A metal with a share of the trapped electrons at an O vacancy holding one H (charge -1; with two electrons trapped on metals) in a-InGaZnO4 (cooling rate 270 K/ps) was studied in r2SCAN ΔSCF (remark: not checked against measurements; a learned potential made the glass; most sites may ionize in a larger cell; most sites include a lasting rearrangement of the glass; most sites are probably less stable than at charge +1), where its 1σ scatter in ΔE_B(Zn 2p) over 11 sites where the atom is Zn equals 0.43 eV.